the reaction (1/2) Ta2Cl10(cr) → TaCl5(g) (molecular crystal, space group C2/m, Z = 3 in the primitive cell) was studied in r2SCAN+rVV10//rev-vdW-DF2 (remark: the same calculation in rev-vdW-DF2 missed its lab check on differences between like compounds), where its static sublimation energy (no vibrations) equals 90.3 kJ/mol and its sublimation enthalpy at 298 K equals 85.4 kJ/mol.
solid Mn(C5H5)(CO)3 (molecular crystal, space group P21/c, 4 formula units per primitive cell) was studied in r2SCAN+rVV10//rev-vdW-DF2 (remark: the same calculation in rev-vdW-DF2 missed its lab check on differences between like compounds), where its static sublimation energy (no vibrations) equals 90.1 kJ/mol and its sublimation enthalpy at 298 K equals 83.6 kJ/mol.
solid Ru(C5F5)(C5H5) (C5F5 has SMILES Fc1c(F)c(F)[c-](F)c1F) (molecular crystal, sp. gr. P21/m, Z(primitive) = 2, assumed isotypic with the Fe analogue) was studied in r2SCAN+rVV10//rev-vdW-DF2 (remark: the same calculation in rev-vdW-DF2 missed its lab check on differences between like compounds), where its static sublimation energy (no vibrations) equals 95.9 kJ/mol and its sublimation enthalpy at 298 K equals 90.3 kJ/mol.
Within r2SCAN-D4//rev-vdW-DF2, Ga(C2H7N)H3(cr) (SMILES code CNC for C2H7N) (molecular crystal, space group C2/c, Z = 4 in the primitive cell) (remark: the same calculation in rev-vdW-DF2 missed its lab check on differences between like compounds) is found to have a static sublimation energy (no vibrations) of 73.6 kJ/mol, a sublimation enthalpy at 298 K of 68.9 kJ/mol and a D4 dispersion part of the static sublimation energy of 27.3 kJ/mol.
the solid-to-gas transition of InBr3 (layered solid with C2/m symmetry and 2 formula units per primitive unit cell) was studied in rev-vdW-DF2 (remark: this method missed its lab check on differences between like compounds; the volume may be wrong, to judge by measurements; this functional's sublimation energies depend on the pseudopotentials), where its static sublimation energy (no vibrations) equals 139.5 kJ/mol and its sublimation enthalpy at 298 K equals 134.7 kJ/mol.
the sublimation Os3(CO)12(s) → Os3(CO)12(g) (molecular crystal, space group P21/c, 4 formula units per primitive cell) was studied in PBE0-D4//rev-vdW-DF2 (remark: the same calculation in rev-vdW-DF2 missed its lab check on differences between like compounds), where its static sublimation energy (no vibrations) equals 128.8 kJ/mol, its sublimation enthalpy at 298 K equals 123.1 kJ/mol and its D4 dispersion part of the static sublimation energy equals 148.2 kJ/mol.
solid W(C5Me5)(CH2SiMe3)O2 (CH2SiMe3 has SMILES C[Si](C)(C)[CH2-]) (orthorhombic molecular crystal, Pnma (No. 62), Z = 4) was studied in PBE0-D4//rev-vdW-DF2 (remark: the same calculation in rev-vdW-DF2 missed its lab check on differences between like compounds), where its static sublimation energy (no vibrations) equals 115.0 kJ/mol, its sublimation enthalpy at 298 K (estimated as the static energy minus 2RT) equals 110.0 kJ/mol and its D4 dispersion part of the static sublimation energy equals 117.3 kJ/mol.
solid SiCl4 (molecular crystal, space group P21/c, 4 formula units per primitive cell, hypothetical packing copied from the Ge analogue) was studied in r2SCAN-D4//rev-vdW-DF2 (remark: the same calculation in rev-vdW-DF2 missed its lab check on differences between like compounds), where its static sublimation energy (no vibrations) equals 44.1 kJ/mol, its sublimation enthalpy at 298 K equals 39.1 kJ/mol and its D4 dispersion part of the static sublimation energy equals 30.6 kJ/mol.
Within rev-vdW-DF2, the reaction (1/4) Ta4Cl16F4(cr) → TaCl4F(g) (molecular solid, I-4, 1 f.u. per primitive cell) (remark: this method missed its lab check on differences between like compounds; this functional's sublimation energies depend on the pseudopotentials) is found to have a static sublimation energy (no vibrations) of 93.8 kJ/mol and a sublimation enthalpy at 298 K of 89.2 kJ/mol.
solid Mo(C9H14Si)2 (C9H14Si has SMILES C[Si](C)(C)c1ccccc1) (molecular crystal, space group P212121, 4 formula units per primitive cell, hypothetical packing copied from the Cr analogue) was studied in PBE0-D4//rev-vdW-DF2 (remark: the same calculation in rev-vdW-DF2 missed its lab check on differences between like compounds), where its static sublimation energy (no vibrations) equals 112.9 kJ/mol, its sublimation enthalpy at 298 K (estimated as the static energy minus 2RT) equals 108.0 kJ/mol and its D4 dispersion part of the static sublimation energy equals 131.0 kJ/mol.
solid In(dmap)2Cl (molecular crystal, sp. gr. P-1, Z(primitive) = 2, assumed isotypic with the Ga analogue) was studied in PBE0-D4//rev-vdW-DF2 (remark: the same calculation in rev-vdW-DF2 missed its lab check on differences between like compounds), where its static sublimation energy (no vibrations) equals 101.0 kJ/mol, its sublimation enthalpy at 298 K (estimated as the static energy minus 2RT) equals 96.1 kJ/mol and its D4 dispersion part of the static sublimation energy equals 100.2 kJ/mol.
Within PBE0-D4//rev-vdW-DF2, solid Ru(tfac)2(CO)2 (P-1 molecular crystal, primitive cell of 2 formula units, disorder represented by an ordered model) (remark: the same calculation in rev-vdW-DF2 missed its lab check on differences between like compounds) is found to have a static sublimation energy (no vibrations) of 98.0 kJ/mol, a sublimation enthalpy at 298 K of 92.8 kJ/mol and a D4 dispersion part of the static sublimation energy of 107.2 kJ/mol.
the solid-to-gas transition of ZrCl4 (chain polymer in P2/c, Z(primitive) = 2) was studied in rev-vdW-DF2 (remark: this method missed its lab check on differences between like compounds; this functional's sublimation energies depend on the pseudopotentials), where its static sublimation energy (no vibrations) equals 101.0 kJ/mol and its sublimation enthalpy at 298 K equals 96.3 kJ/mol.
the sublimation Zn4(OtBu)4(Et)4(s) → Zn4(OtBu)4(Et)4(g) (P-1 molecular crystal, primitive cell of 2 formula units, disorder represented by an ordered model) was studied in r2SCAN+rVV10//rev-vdW-DF2 (remark: the same calculation in rev-vdW-DF2 missed its lab check on differences between like compounds), where its static sublimation energy (no vibrations) equals 146.4 kJ/mol and its sublimation enthalpy at 298 K (estimated as the static energy minus 2RT) equals 141.5 kJ/mol.
the sublimation Ga2(C6H12NO)2(Me)4(s) → Ga2(C6H12NO)2(Me)4(g) (C6H12NO has SMILES CC([O-])=NC(C)(C)C) (molecular crystal, space group P-1, hypothetical packing copied from the Al analogue) was studied in rev-vdW-DF2 (remark: this method missed its lab check on differences between like compounds; a free molecule has an imaginary mode; this functional's sublimation energies depend on the pseudopotentials), where its static sublimation energy (no vibrations) equals 123.9 kJ/mol, its sublimation enthalpy at 298 K equals 116.8 kJ/mol, its energy to separate the crystal into unrelaxed molecules equals 130.2 kJ/mol and its energy change of a free molecule on relaxing from its shape in the crystal equals -6.2 kJ/mol.
Within r2SCAN-D4//rev-vdW-DF2, solid Ir(C12H21Si)(C2H4)2 (C12H21Si has SMILES Cc1c(C)c([Si](C)(C)C)[c-](C)c1C) (molecular crystal, space group P-1, 2 formula units per primitive cell, hypothetical packing copied from the Rh analogue) (remark: the same calculation in rev-vdW-DF2 missed its lab check on differences between like compounds) is found to have a static sublimation energy (no vibrations) of 104.7 kJ/mol, a sublimation enthalpy at 298 K (estimated as the static energy minus 2RT) of 99.8 kJ/mol and a D4 dispersion part of the static sublimation energy of 72.5 kJ/mol.
solid In(C17H30N3)(Me)2 (C17H30N3 has SMILES C1CCC(N=C([N-]C2CCCCC2)N2CCCC2)CC1) (molecular crystal, space group Pbcn, 4 formula units per primitive cell, hypothetical packing copied from the Al analogue) was studied in PBE0-D4//rev-vdW-DF2 (remark: the same calculation in rev-vdW-DF2 missed its lab check on differences between like compounds; the real compound may be bridged, and far less volatile), where its static sublimation energy (no vibrations) equals 125.6 kJ/mol, its sublimation enthalpy at 298 K (estimated as the static energy minus 2RT) equals 120.7 kJ/mol and its D4 dispersion part of the static sublimation energy equals 150.4 kJ/mol.
solid Cu(C5H2F7N2)2 (C5H2F7N2 has SMILES N=C(C(F)=C([NH-])C(F)(F)F)C(F)(F)F) (molecular crystal, space group P-1, 4 formula units per primitive cell) was studied in rev-vdW-DF2 (remark: this method missed its lab check on differences between like compounds; this functional's sublimation energies depend on the pseudopotentials), where its static sublimation energy (no vibrations) equals 117.7 kJ/mol, its sublimation enthalpy at 298 K (estimated as the static energy minus 2RT) equals 112.7 kJ/mol, its energy to separate the crystal into unrelaxed molecules equals 126.7 kJ/mol and its energy change of a free molecule on relaxing from its shape in the crystal equals -9.1 kJ/mol.
solid Ru(C7H4BrO2)(acac)2 (C7H4BrO2 has SMILES O=c1ccc(Br)ccc1[O-]) (molecular crystal, P21, Z = 2 (primitive cell)) was studied in r2SCAN-D4//rev-vdW-DF2 (remark: the same calculation in rev-vdW-DF2 missed its lab check on differences between like compounds), where its static sublimation energy (no vibrations) equals 156.5 kJ/mol, its sublimation enthalpy at 298 K (estimated as the static energy minus 2RT) equals 151.6 kJ/mol and its D4 dispersion part of the static sublimation energy equals 93.1 kJ/mol.
Within rev-vdW-DF2, solid Ta(C2H6Te)Cl5 (C2H6Te has SMILES C[Te]C) (molecular crystal, space group Cmc21, 2 formula units per primitive cell) (remark: this method missed its lab check on differences between like compounds; this functional's sublimation energies depend on the pseudopotentials) is found to have a static sublimation energy (no vibrations) of 108.2 kJ/mol, a sublimation enthalpy at 298 K of 103.3 kJ/mol, an energy to separate the crystal into unrelaxed molecules of 111.0 kJ/mol and an energy change of a free molecule on relaxing from its shape in the crystal of -2.8 kJ/mol.
Within PBE0-D4//rev-vdW-DF2, solid Al2(C8H20N3)H5 (C8H20N3 has SMILES CN(C)CC[N-]CCN(C)C) (molecular crystal, P212121, Z = 4 (primitive cell)) (remark: the same calculation in rev-vdW-DF2 missed its lab check on differences between like compounds) is found to have a static sublimation energy (no vibrations) of 104.1 kJ/mol, a sublimation enthalpy at 298 K (estimated as the static energy minus 2RT) of 99.1 kJ/mol and a D4 dispersion part of the static sublimation energy of 86.0 kJ/mol.
solid Ru(C8H10O)(acac)2 (C8H10O has SMILES C1=CC2CC=CC(C1)O2) (molecular crystal, space group P-1, Z = 2 in the primitive cell) was studied in PBE0-D4//rev-vdW-DF2 (remark: the same calculation in rev-vdW-DF2 missed its lab check on differences between like compounds), where its static sublimation energy (no vibrations) equals 124.2 kJ/mol, its sublimation enthalpy at 298 K (estimated as the static energy minus 2RT) equals 119.2 kJ/mol and its D4 dispersion part of the static sublimation energy equals 139.6 kJ/mol.
La(C5H5)3 as a crystalline solid (molecules joined by long bonds, space group P21/c, 8 formula units per primitive cell, hypothetical packing copied from the Ho analogue) was studied in r2SCAN-D4//rev-vdW-DF2 (remark: the same calculation in rev-vdW-DF2 missed its lab check on differences between like compounds), where its static sublimation energy (no vibrations) equals 139.8 kJ/mol, its sublimation enthalpy at 298 K (estimated as the static energy minus 2RT) equals 134.9 kJ/mol and its D4 dispersion part of the static sublimation energy equals 65.6 kJ/mol.
solid Zn(tmeda)(C3F5O2)(Et) (C3F5O2 has SMILES O=C([O-])C(F)(F)C(F)(F)F) (molecular crystal, space group P21/c, Z = 4 in the primitive cell) was studied in r2SCAN-D4//rev-vdW-DF2 (remark: the same calculation in rev-vdW-DF2 missed its lab check on differences between like compounds), where its static sublimation energy (no vibrations) equals 118.0 kJ/mol, its sublimation enthalpy at 298 K (estimated as the static energy minus 2RT) equals 113.0 kJ/mol and its D4 dispersion part of the static sublimation energy equals 58.7 kJ/mol.
Within rev-vdW-DF2, the sublimation 1/2 Al2(OtBu)2(Me)2Cl2(s) → AlC5ClH12O(g) (molecular crystal, sp. gr. P21/c, Z(primitive) = 2, assumed isotypic with the Ga analogue) (remark: this method missed its lab check on differences between like compounds; this functional's sublimation energies depend on the pseudopotentials) is found to have a static sublimation energy (no vibrations) of 185.7 kJ/mol and a sublimation enthalpy at 298 K (estimated as the static energy minus 2RT) of 180.8 kJ/mol.
solid Cu(C7H10F6NO)2 (C7H10F6NO has SMILES CNC(C)CC([O-])(C(F)(F)F)C(F)(F)F) (molecular crystal, space group P2/c, Z = 2 in the primitive cell) was studied in PBE0-D4//rev-vdW-DF2 (remark: the same calculation in rev-vdW-DF2 missed its lab check on differences between like compounds), where its static sublimation energy (no vibrations) equals 106.3 kJ/mol, its sublimation enthalpy at 298 K equals 100.5 kJ/mol and its D4 dispersion part of the static sublimation energy equals 96.3 kJ/mol.
solid Hf(C11H19NSi)Cl2 (C11H19NSi has SMILES CC(C)(C)[N-][Si](C)(C)c1ccc[cH-]1) (molecular crystal (hypothetical), prototype: Ti analogue, space group: P-1, f.u. per primitive cell: 2, disorder: approximated by an ordered model) was studied in PBE0-D4//rev-vdW-DF2 (remark: the same calculation in rev-vdW-DF2 missed its lab check on differences between like compounds), where its static sublimation energy (no vibrations) equals 92.4 kJ/mol, its sublimation enthalpy at 298 K (estimated as the static energy minus 2RT) equals 87.4 kJ/mol and its D4 dispersion part of the static sublimation energy equals 95.8 kJ/mol.
Within PBE0-D4//rev-vdW-DF2, solid Ru(C6H5O)(C5H5) (C6H5O has SMILES [O-]C=C1C=CC=C1) (molecular crystal, space group P212121, 4 formula units per primitive cell, hypothetical packing copied from the Fe analogue) (remark: the same calculation in rev-vdW-DF2 missed its lab check on differences between like compounds) is found to have a static sublimation energy (no vibrations) of 92.1 kJ/mol, a sublimation enthalpy at 298 K of 85.7 kJ/mol and a D4 dispersion part of the static sublimation energy of 90.0 kJ/mol.
solid Ru(C14H15)(C5Me5) (C14H15 has SMILES Cc1c2c(c(C)[c-]3cccc13)CCC2) (molecular crystal, space group P-1, Z = 2 in the primitive cell) was studied in r2SCAN-D4//rev-vdW-DF2 (remark: the same calculation in rev-vdW-DF2 missed its lab check on differences between like compounds), where its static sublimation energy (no vibrations) equals 120.9 kJ/mol, its sublimation enthalpy at 298 K (estimated as the static energy minus 2RT) equals 115.9 kJ/mol and its D4 dispersion part of the static sublimation energy equals 85.5 kJ/mol.
the sublimation Nb2Cl10(s) → Nb2Cl10(g) (molecular crystal, space group P21/c, 2 formula units per primitive cell) was studied in r2SCAN-D4//rev-vdW-DF2 (remark: the same calculation in rev-vdW-DF2 missed its lab check on differences between like compounds), where its static sublimation energy (no vibrations) equals 96.4 kJ/mol, its sublimation enthalpy at 298 K equals 91.4 kJ/mol and its D4 dispersion part of the static sublimation energy equals 63.1 kJ/mol.
Re(C5H5)(CO)3 as a crystalline solid (molecular crystal, sp. gr. P21/c, Z(primitive) = 4, assumed isotypic with the Mn analogue) was studied in r2SCAN+rVV10//rev-vdW-DF2 (remark: the same calculation in rev-vdW-DF2 missed its lab check on differences between like compounds), where its static sublimation energy (no vibrations) equals 99.4 kJ/mol and its sublimation enthalpy at 298 K equals 93.0 kJ/mol.
the sublimation 1/2 Rh2(cod)2Cl2(s) → RhC8ClH12(g) (molecular crystal, space group P21/c, Z = 4 in the primitive cell) was studied in rev-vdW-DF2 (remark: this method missed its lab check on differences between like compounds; this functional's sublimation energies depend on the pseudopotentials), where its static sublimation energy (no vibrations) equals 182.0 kJ/mol and its sublimation enthalpy at 298 K (estimated as the static energy minus 2RT) equals 177.0 kJ/mol.